DFT results

We ran rev-vdW-DF2 on the reaction Ru(PhEt)(chd)(g) + 28 H2O(g) → Ru(s) + 14 CO2(g) + 37 H2(g) (PhEt: ethylbenzene, chd: 1,3-cyclohexadiene) (remark: this method missed its lab check, putting depositions too far uphill) and found that its ΔE_elec of reaction is 12.92 eV, its Gibbs free energy of reaction at 200 °C and 1 bar partial pressure of each gas is -4.93 eV, its Gibbs free energy of reaction at 300 °C and 1 bar partial pressure of each gas is -7.28 eV and its Gibbs free energy of reaction at 400 °C and 1 bar partial pressure of each gas is -9.74 eV.
When the reaction Mo(C6H6)(CO)3(g) + 3/4 CH3CH(CH3)OH(g) → Mo(s) + 5/4 C6H6(g) + 3/4 CH3C(CH3)O(g) + 3/2 CO2(g) is calculated with rev-vdW-DF2 (remark: this method missed its lab check, putting depositions too far uphill), the ΔE_elec of reaction is -0.81 eV, the Gibbs free energy of reaction at 200 °C and 1 bar partial pressure of each gas is -1.91 eV, the Gibbs free energy of reaction at 300 °C and 1 bar partial pressure of each gas is -2.12 eV and the Gibbs free energy of reaction at 400 °C and 1 bar partial pressure of each gas is -2.34 eV.